Relaxed structures from a DFT study of an adlayer of atomic O on Al/Cu-terminated η2-CuAl(001) (axes b < c < a)

They can include metastable forms and reference structures, such as a clean host or a free molecule. Learned potentials proposed many of the starting structures, and made any amorphous part.

A slab (Al60Cu55O15), relaxed in rev-vdW-DF2 with the first 80 atoms held:
130
Lattice="11.861 0 0 -5.7262 10.3872 0 0 0 27.5" pbc="T T F"
Al 3.222 1.439 6
Cu 5.719 1.651 6.026
Al -0.295 3.516 6
Cu 2.202 3.728 6.026
Al 8.048 5.594 6
Cu -1.315 5.806 6.026
Al 4.531 7.671 6
Cu 7.028 7.883 6.026
Al 1.013 9.749 6
Cu 3.511 9.961 6.026
Al 8.217 1.863 6.053
Al 4.699 3.94 6.053
Al 1.182 6.018 6.053
Al -2.335 8.095 6.053
Al 6.008 10.173 6.053
Cu 1.074 1.818 7.314
Cu 9.417 3.895 7.314
Cu 5.9 5.973 7.314
Cu 2.382 8.05 7.314
Cu -1.135 10.128 7.314
Cu 10.333 1.429 7.399
Cu 6.815 3.507 7.399
Cu 3.298 5.584 7.399
Cu -0.219 7.662 7.399
Cu -3.737 9.739 7.399
Al 5.745 1.694 8.638
Al 2.228 3.772 8.638
Al -1.29 5.849 8.638
Al 7.054 7.926 8.638
Al 3.536 10.004 8.638
Al 2.954 0.985 8.86
Al -0.563 3.063 8.86
Al 7.78 5.14 8.86
Al 4.263 7.217 8.86
Al 0.745 9.295 8.86
Al 0.163 0.276 9.083
Al 8.507 2.353 9.083
Al 4.989 4.431 9.083
Al 1.472 6.508 9.083
Al -2.046 8.586 9.083
Cu 7.436 0.541 10.321
Cu 3.919 2.618 10.321
Cu 0.401 4.696 10.321
Cu -3.116 6.773 10.321
Cu 5.227 8.851 10.321
Cu 4.834 0.152 10.406
Cu 1.317 2.229 10.406
Cu -2.201 4.307 10.406
Cu 6.143 6.384 10.406
Cu 2.625 8.462 10.406
Al 9.552 0.107 11.668
Cu 0.189 0.319 11.694
Al 2.686 0.531 11.72
Al 6.035 2.185 11.668
Cu 8.532 2.397 11.694
Al -0.832 2.608 11.72
Al 2.517 4.262 11.668
Cu 5.015 4.474 11.694
Al 7.512 4.686 11.72
Al -1 6.34 11.668
Cu 1.497 6.551 11.694
Al 3.995 6.763 11.72
Al -4.518 8.417 11.668
Cu -2.02 8.629 11.694
Al 0.477 8.841 11.72
Cu 7.404 0.486 12.982
Cu 3.886 2.564 12.982
Cu 0.369 4.641 12.982
Cu -3.148 6.718 12.982
Cu 5.195 8.796 12.982
Cu 4.802 0.097 13.067
Cu 1.284 2.175 13.067
Cu -2.233 4.252 13.067
Cu 6.111 6.33 13.067
Cu 2.593 8.407 13.067
Al 0.214 0.362 14.305
Al 8.557 2.44 14.305
Al 5.04 4.517 14.305
Al 1.523 6.595 14.305
Al -1.995 8.672 14.305
Al 2.942 0.926 14.633
Al 2.094 3.863 14.578
Al -1.209 5.872 14.571
Al 4.32 7.186 14.608
Al 7.144 7.91 14.566
Al 5.622 1.584 14.735
Al 7.804 5.157 14.734
Al 0.751 9.284 14.702
Al -0.653 3.224 14.816
Al 3.484 9.838 14.757
Cu 7.622 0.876 15.887
Cu 10.285 1.259 15.896
Cu 3.903 2.946 15.901
Cu 6.693 3.364 15.875
Cu 3.218 5.453 15.905
Cu -2.885 7.008 15.937
Cu 5.557 9.192 15.867
Cu -0.257 7.531 15.997
Cu 1.112 1.998 16.056
Cu -3.823 9.554 16.091
Cu 0.582 5.046 16.225
Cu 3.799 8.009 16.826
Cu 3.879 0.739 16.976
Cu 0.383 9.557 17.192
Cu 7.774 5.236 17.359
O 9.425 4.225 17.668
O 3.33 6.25 17.791
Al 6.227 7.919 17.839
O -2.771 9.53 17.761
O 6.095 3.69 17.863
Al 8.694 0.142 18.03
Al 1.678 7.043 17.952
Al -1.702 8.168 17.968
Al 6.481 2.01 18.14
Al 2.715 2.745 18.135
Al 4.752 4.971 18.171
O 0.514 5.703 18.21
O 6.082 6.217 18.159
Al 0.167 0.451 18.288
O 5.385 0.685 18.28
O 10.332 1.072 18.26
O 1.281 1.79 18.326
O 2.445 8.788 18.264
Al 9.616 2.773 18.753
Al -1.193 5.195 18.761
O 8.073 1.716 18.891
O 6.305 9.243 18.932
O 3.648 3.866 19.005
O -1.936 6.788 18.954
O -1.209 3.73 19.767

A slab (Al60Cu55O15), relaxed in rev-vdW-DF2 with the first 80 atoms held:
130
Lattice="11.861 0 0 -5.7262 10.3872 0 0 0 27.5" pbc="T T F"
Al 3.222 1.439 6
Cu 5.719 1.651 6.026
Al -0.295 3.516 6
Cu 2.202 3.728 6.026
Al 8.048 5.594 6
Cu -1.315 5.806 6.026
Al 4.531 7.671 6
Cu 7.028 7.883 6.026
Al 1.013 9.749 6
Cu 3.511 9.961 6.026
Al 8.217 1.863 6.053
Al 4.699 3.94 6.053
Al 1.182 6.018 6.053
Al -2.335 8.095 6.053
Al 6.008 10.173 6.053
Cu 1.074 1.818 7.314
Cu 9.417 3.895 7.314
Cu 5.9 5.973 7.314
Cu 2.382 8.05 7.314
Cu -1.135 10.128 7.314
Cu 10.333 1.429 7.399
Cu 6.815 3.507 7.399
Cu 3.298 5.584 7.399
Cu -0.219 7.662 7.399
Cu -3.737 9.739 7.399
Al 5.745 1.694 8.638
Al 2.228 3.772 8.638
Al -1.29 5.849 8.638
Al 7.054 7.926 8.638
Al 3.536 10.004 8.638
Al 2.954 0.985 8.86
Al -0.563 3.063 8.86
Al 7.78 5.14 8.86
Al 4.263 7.217 8.86
Al 0.745 9.295 8.86
Al 0.163 0.276 9.083
Al 8.507 2.353 9.083
Al 4.989 4.431 9.083
Al 1.472 6.508 9.083
Al -2.046 8.586 9.083
Cu 7.436 0.541 10.321
Cu 3.919 2.618 10.321
Cu 0.401 4.696 10.321
Cu -3.116 6.773 10.321
Cu 5.227 8.851 10.321
Cu 4.834 0.152 10.406
Cu 1.317 2.229 10.406
Cu -2.201 4.307 10.406
Cu 6.143 6.384 10.406
Cu 2.625 8.462 10.406
Al 9.552 0.107 11.668
Cu 0.189 0.319 11.694
Al 2.686 0.531 11.72
Al 6.035 2.185 11.668
Cu 8.532 2.397 11.694
Al -0.832 2.608 11.72
Al 2.517 4.262 11.668
Cu 5.015 4.474 11.694
Al 7.512 4.686 11.72
Al -1 6.34 11.668
Cu 1.497 6.551 11.694
Al 3.995 6.763 11.72
Al -4.518 8.417 11.668
Cu -2.02 8.629 11.694
Al 0.477 8.841 11.72
Cu 7.404 0.486 12.982
Cu 3.886 2.564 12.982
Cu 0.369 4.641 12.982
Cu -3.148 6.718 12.982
Cu 5.195 8.796 12.982
Cu 4.802 0.097 13.067
Cu 1.284 2.175 13.067
Cu -2.233 4.252 13.067
Cu 6.111 6.33 13.067
Cu 2.593 8.407 13.067
Al 0.214 0.362 14.305
Al 8.557 2.44 14.305
Al 5.04 4.517 14.305
Al 1.523 6.595 14.305
Al -1.995 8.672 14.305
Al 5.752 1.765 14.606
Al 2.197 3.805 14.603
Al -1.274 5.898 14.603
Al 7.096 7.92 14.648
Al 3.101 0.99 14.738
Al -0.511 3.131 14.718
Al 7.804 5.272 14.704
Al 4.312 7.254 14.665
Al 0.74 9.359 14.699
Al 3.595 9.985 14.693
Cu 7.662 0.97 15.943
Cu 3.267 5.484 15.919
Cu 4.011 2.975 15.997
Cu 6.87 3.489 16.023
Cu 9.43 4.014 15.99
Cu -0.212 7.591 16.01
Cu -3.845 9.682 15.964
Cu 10.274 1.407 16.085
Cu 1.232 1.921 16.068
Cu 0.6 5.111 16.081
Cu 2.472 7.949 16.136
Cu 5.989 6.103 16.179
Cu -2.929 7.042 16.163
Cu 5.406 8.966 16.157
Cu 0.95 9.515 17.147
O 5.397 3.073 17.825
O -1.68 7.581 17.778
Al -1.976 9.352 17.925
Al 6.165 1.524 17.98
O 0.252 4.868 18.03
O -3.644 9.857 17.998
Al 0.349 0.226 18.117
O 1.021 1.929 18.141
O 5.046 0.125 18.172
O 10.46 0.927 18.159
Al 4.412 4.49 18.151
O 5.455 5.915 18.229
Al 8.762 0.619 18.349
Al 1.416 3.612 18.329
Al 8.783 3.723 18.302
O 5.738 8.936 18.258
Al 4.825 7.509 18.566
Al -0.869 6.131 18.718
O 7.874 2.16 18.789
O 2.939 4.098 18.928
O 2.032 9.723 19.007
O -2.239 5.01 19.09
Al 1.786 7.971 19.231
O 3.371 7.358 19.428
O 0.303 7.18 19.553

A slab (Al60Cu55O15), relaxed in rev-vdW-DF2 with the first 80 atoms held:
130
Lattice="11.861 0 0 -5.7262 10.3872 0 0 0 27.5" pbc="T T F"
Al 3.222 1.439 6
Cu 5.719 1.651 6.026
Al -0.295 3.516 6
Cu 2.202 3.728 6.026
Al 8.048 5.594 6
Cu -1.315 5.806 6.026
Al 4.531 7.671 6
Cu 7.028 7.883 6.026
Al 1.013 9.749 6
Cu 3.511 9.961 6.026
Al 8.217 1.863 6.053
Al 4.699 3.94 6.053
Al 1.182 6.018 6.053
Al -2.335 8.095 6.053
Al 6.008 10.173 6.053
Cu 1.074 1.818 7.314
Cu 9.417 3.895 7.314
Cu 5.9 5.973 7.314
Cu 2.382 8.05 7.314
Cu -1.135 10.128 7.314
Cu 10.333 1.429 7.399
Cu 6.815 3.507 7.399
Cu 3.298 5.584 7.399
Cu -0.219 7.662 7.399
Cu -3.737 9.739 7.399
Al 5.745 1.694 8.638
Al 2.228 3.772 8.638
Al -1.29 5.849 8.638
Al 7.054 7.926 8.638
Al 3.536 10.004 8.638
Al 2.954 0.985 8.86
Al -0.563 3.063 8.86
Al 7.78 5.14 8.86
Al 4.263 7.217 8.86
Al 0.745 9.295 8.86
Al 0.163 0.276 9.083
Al 8.507 2.353 9.083
Al 4.989 4.431 9.083
Al 1.472 6.508 9.083
Al -2.046 8.586 9.083
Cu 7.436 0.541 10.321
Cu 3.919 2.618 10.321
Cu 0.401 4.696 10.321
Cu -3.116 6.773 10.321
Cu 5.227 8.851 10.321
Cu 4.834 0.152 10.406
Cu 1.317 2.229 10.406
Cu -2.201 4.307 10.406
Cu 6.143 6.384 10.406
Cu 2.625 8.462 10.406
Al 9.552 0.107 11.668
Cu 0.189 0.319 11.694
Al 2.686 0.531 11.72
Al 6.035 2.185 11.668
Cu 8.532 2.397 11.694
Al -0.832 2.608 11.72
Al 2.517 4.262 11.668
Cu 5.015 4.474 11.694
Al 7.512 4.686 11.72
Al -1 6.34 11.668
Cu 1.497 6.551 11.694
Al 3.995 6.763 11.72
Al -4.518 8.417 11.668
Cu -2.02 8.629 11.694
Al 0.477 8.841 11.72
Cu 7.404 0.486 12.982
Cu 3.886 2.564 12.982
Cu 0.369 4.641 12.982
Cu -3.148 6.718 12.982
Cu 5.195 8.796 12.982
Cu 4.802 0.097 13.067
Cu 1.284 2.175 13.067
Cu -2.233 4.252 13.067
Cu 6.111 6.33 13.067
Cu 2.593 8.407 13.067
Al 0.214 0.362 14.305
Al 8.557 2.44 14.305
Al 5.04 4.517 14.305
Al 1.523 6.595 14.305
Al -1.995 8.672 14.305
Al 5.734 1.713 14.596
Al 2.182 3.799 14.597
Al -1.266 5.898 14.582
Al 3.088 0.991 14.72
Al -0.556 3.156 14.745
Al 7.73 5.266 14.672
Al 4.392 7.222 14.736
Al 7.115 7.902 14.666
Al 0.749 9.342 14.696
Al 3.579 9.996 14.656
Cu 7.678 0.947 15.947
Cu 3.237 5.472 15.917
Cu 1.213 1.912 16.041
Cu 4.019 2.979 15.966
Cu 6.824 3.375 15.95
Cu 9.345 4.088 16.048
Cu -0.215 7.584 16.018
Cu -3.793 9.664 15.966
Cu 10.266 1.402 16.092
Cu 0.588 5.11 16.071
Cu -2.857 7.083 16.139
Cu 2.501 7.945 16.109
Cu 5.439 9.116 16.052
Cu 7.315 5.512 17.115
Cu 0.978 9.491 17.153
O 5.425 3.037 17.822
O -1.62 7.562 17.823
Al -1.927 9.332 17.947
Al 6.209 1.504 17.997
O 0.294 4.848 18.018
O -3.59 9.853 18.009
Al 0.4 0.217 18.09
O 1.069 1.924 18.106
Al 4.475 4.49 18.081
O 5.801 8.91 18.114
O 5.105 0.096 18.198
O 10.514 0.907 18.178
O 5.643 5.848 18.157
Al 1.477 3.604 18.297
Al 4.909 7.448 18.283
Al 8.815 0.597 18.358
Al 8.773 3.743 18.406
O 7.916 2.129 18.819
Al -0.797 6.108 18.75
O 3.004 4.101 18.878
O 2.13 9.662 19.002
O 3.451 7.226 19.131
Al 1.878 7.906 19.144
O -2.147 4.976 19.177
O 0.406 7.137 19.557

A slab (Al60Cu55O15), relaxed in rev-vdW-DF2 with the first 80 atoms held:
130
Lattice="11.861 0 0 -5.7262 10.3872 0 0 0 27.5" pbc="T T F"
Al 3.222 1.439 6
Cu 5.719 1.651 6.026
Al -0.295 3.516 6
Cu 2.202 3.728 6.026
Al 8.048 5.594 6
Cu -1.315 5.806 6.026
Al 4.531 7.671 6
Cu 7.028 7.883 6.026
Al 1.013 9.749 6
Cu 3.511 9.961 6.026
Al 8.217 1.863 6.053
Al 4.699 3.94 6.053
Al 1.182 6.018 6.053
Al -2.335 8.095 6.053
Al 6.008 10.173 6.053
Cu 1.074 1.818 7.314
Cu 9.417 3.895 7.314
Cu 5.9 5.973 7.314
Cu 2.382 8.05 7.314
Cu -1.135 10.128 7.314
Cu 10.333 1.429 7.399
Cu 6.815 3.507 7.399
Cu 3.298 5.584 7.399
Cu -0.219 7.662 7.399
Cu -3.737 9.739 7.399
Al 5.745 1.694 8.638
Al 2.228 3.772 8.638
Al -1.29 5.849 8.638
Al 7.054 7.926 8.638
Al 3.536 10.004 8.638
Al 2.954 0.985 8.86
Al -0.563 3.063 8.86
Al 7.78 5.14 8.86
Al 4.263 7.217 8.86
Al 0.745 9.295 8.86
Al 0.163 0.276 9.083
Al 8.507 2.353 9.083
Al 4.989 4.431 9.083
Al 1.472 6.508 9.083
Al -2.046 8.586 9.083
Cu 7.436 0.541 10.321
Cu 3.919 2.618 10.321
Cu 0.401 4.696 10.321
Cu -3.116 6.773 10.321
Cu 5.227 8.851 10.321
Cu 4.834 0.152 10.406
Cu 1.317 2.229 10.406
Cu -2.201 4.307 10.406
Cu 6.143 6.384 10.406
Cu 2.625 8.462 10.406
Al 9.552 0.107 11.668
Cu 0.189 0.319 11.694
Al 2.686 0.531 11.72
Al 6.035 2.185 11.668
Cu 8.532 2.397 11.694
Al -0.832 2.608 11.72
Al 2.517 4.262 11.668
Cu 5.015 4.474 11.694
Al 7.512 4.686 11.72
Al -1 6.34 11.668
Cu 1.497 6.551 11.694
Al 3.995 6.763 11.72
Al -4.518 8.417 11.668
Cu -2.02 8.629 11.694
Al 0.477 8.841 11.72
Cu 7.404 0.486 12.982
Cu 3.886 2.564 12.982
Cu 0.369 4.641 12.982
Cu -3.148 6.718 12.982
Cu 5.195 8.796 12.982
Cu 4.802 0.097 13.067
Cu 1.284 2.175 13.067
Cu -2.233 4.252 13.067
Cu 6.111 6.33 13.067
Cu 2.593 8.407 13.067
Al 0.214 0.362 14.305
Al 8.557 2.44 14.305
Al 5.04 4.517 14.305
Al 1.523 6.595 14.305
Al -1.995 8.672 14.305
Al 2.94 0.926 14.634
Al 2.096 3.865 14.573
Al -1.208 5.87 14.572
Al 4.321 7.186 14.609
Al 7.144 7.909 14.567
Al 5.618 1.582 14.74
Al 7.805 5.157 14.735
Al 0.752 9.282 14.701
Al -0.653 3.223 14.811
Al 3.485 9.839 14.756
Cu 7.622 0.874 15.886
Cu 10.285 1.26 15.896
Cu 3.9 2.947 15.9
Cu 6.694 3.362 15.874
Cu 3.218 5.453 15.905
Cu -2.883 7.009 15.937
Cu 5.557 9.194 15.867
Cu -0.257 7.53 15.998
Cu 1.112 2.011 16.056
Cu -3.821 9.55 16.093
Cu 0.585 5.039 16.227
Cu 3.799 8.011 16.826
Cu 3.883 0.74 16.973
Cu 0.383 9.558 17.19
Cu 7.775 5.236 17.357
O 9.427 4.226 17.668
O 3.33 6.25 17.79
Al 6.229 7.918 17.835
O -2.766 9.53 17.759
O 6.096 3.69 17.862
Al 8.695 0.143 18.029
Al 1.678 7.043 17.952
Al -1.698 8.168 17.97
Al 6.482 2.01 18.141
Al 2.711 2.749 18.133
Al 4.752 4.971 18.168
O 0.516 5.7 18.208
O 6.083 6.217 18.154
Al 0.167 0.449 18.28
O 5.388 0.684 18.283
O 10.333 1.072 18.258
O 1.282 1.787 18.325
O 2.448 8.788 18.262
Al 9.618 2.773 18.751
Al -1.191 5.194 18.76
O 8.075 1.716 18.891
O 6.304 9.241 18.93
O 3.649 3.865 19.003
O -1.929 6.788 18.957
O -1.206 3.729 19.765

A slab (Al60Cu55O16), relaxed in rev-vdW-DF2 with the first 80 atoms held:
131
Lattice="11.861 0 0 -5.7262 10.3872 0 0 0 27.5" pbc="T T F"
Al 3.222 1.439 6
Cu 5.719 1.651 6.026
Al -0.295 3.516 6
Cu 2.202 3.728 6.026
Al 8.048 5.594 6
Cu -1.315 5.806 6.026
Al 4.531 7.671 6
Cu 7.028 7.883 6.026
Al 1.013 9.749 6
Cu 3.511 9.961 6.026
Al 8.217 1.863 6.053
Al 4.699 3.94 6.053
Al 1.182 6.018 6.053
Al -2.335 8.095 6.053
Al 6.008 10.173 6.053
Cu 1.074 1.818 7.314
Cu 9.417 3.895 7.314
Cu 5.9 5.973 7.314
Cu 2.382 8.05 7.314
Cu -1.135 10.128 7.314
Cu 10.333 1.429 7.399
Cu 6.815 3.507 7.399
Cu 3.298 5.584 7.399
Cu -0.219 7.662 7.399
Cu -3.737 9.739 7.399
Al 5.745 1.694 8.638
Al 2.228 3.772 8.638
Al -1.29 5.849 8.638
Al 7.054 7.926 8.638
Al 3.536 10.004 8.638
Al 2.954 0.985 8.86
Al -0.563 3.063 8.86
Al 7.78 5.14 8.86
Al 4.263 7.217 8.86
Al 0.745 9.295 8.86
Al 0.163 0.276 9.083
Al 8.507 2.353 9.083
Al 4.989 4.431 9.083
Al 1.472 6.508 9.083
Al -2.046 8.586 9.083
Cu 7.436 0.541 10.321
Cu 3.919 2.618 10.321
Cu 0.401 4.696 10.321
Cu -3.116 6.773 10.321
Cu 5.227 8.851 10.321
Cu 4.834 0.152 10.406
Cu 1.317 2.229 10.406
Cu -2.201 4.307 10.406
Cu 6.143 6.384 10.406
Cu 2.625 8.462 10.406
Al 9.552 0.107 11.668
Cu 0.189 0.319 11.694
Al 2.686 0.531 11.72
Al 6.035 2.185 11.668
Cu 8.532 2.397 11.694
Al -0.832 2.608 11.72
Al 2.517 4.262 11.668
Cu 5.015 4.474 11.694
Al 7.512 4.686 11.72
Al -1 6.34 11.668
Cu 1.497 6.551 11.694
Al 3.995 6.763 11.72
Al -4.518 8.417 11.668
Cu -2.02 8.629 11.694
Al 0.477 8.841 11.72
Cu 7.404 0.486 12.982
Cu 3.886 2.564 12.982
Cu 0.369 4.641 12.982
Cu -3.148 6.718 12.982
Cu 5.195 8.796 12.982
Cu 4.802 0.097 13.067
Cu 1.284 2.175 13.067
Cu -2.233 4.252 13.067
Cu 6.111 6.33 13.067
Cu 2.593 8.407 13.067
Al 0.214 0.362 14.305
Al 8.557 2.44 14.305
Al 5.04 4.517 14.305
Al 1.523 6.595 14.305
Al -1.995 8.672 14.305
Al 5.756 1.748 14.634
Al -1.327 5.881 14.643
Al 7.071 8 14.569
Al 3.587 10.024 14.559
Al 3.017 1.049 14.713
Al -0.437 3.036 14.684
Al 2.284 3.745 14.686
Al 0.678 9.38 14.69
Al 7.797 5.254 14.784
Al 4.486 7.251 14.774
Cu 0.564 5.011 15.95
Cu 2.523 8.138 15.864
Cu -3.846 9.648 15.942
Cu 7.705 0.972 15.973
Cu 10.263 1.326 15.968
Cu 6.813 3.45 16.013
Cu 9.536 3.779 16.002
Cu 3.166 5.597 15.977
Cu -0.191 7.55 16.021
Cu 5.4 9.275 16.113
Cu 4.129 3.066 16.161
Cu -2.966 7.27 16.191
Cu 2.669 1.343 17.079
Cu 1.026 9.479 17.125
Cu 8.193 5.144 17.373
O 7.631 6.932 17.673
O -2.978 9.831 17.681
O 5.321 3.395 17.932
O 0.428 4.532 17.858
O 3.227 6.154 17.883
O -1.319 7.393 17.875
Al -1.408 9.183 17.932
Al 6.109 1.8 18.047
Al -0.12 0.494 18.152
O 5.425 0.156 18.328
Al 8.672 0.313 18.38
O 1.105 1.727 18.413
Al 9.336 2.989 18.414
Al 1.602 3.408 18.476
Al 6.209 7.418 18.498
O 5.859 9.146 18.461
Al -0.614 5.813 18.629
Al 2.108 7.314 18.616
O 10.183 1.289 18.701
Al 4.321 4.864 18.684
O 7.778 1.893 18.8
O 2.541 9.041 18.776
O -1.993 4.603 18.956
O 3.019 3.856 19.3
O 5.439 6.087 19.264
O 0.711 6.707 19.407
